Calculated properties

(110)-oriented Ga3NiRh2 surface (space group P4/mmm), 8.5 Å thin film; DFT-HSE06; computed bandgap energy: 0.0 eV